First-principles data

RhBO3 [R-3c, rhombohedral] by DFT-HSE06 -> calculated minimum direct band gap 3.23 eV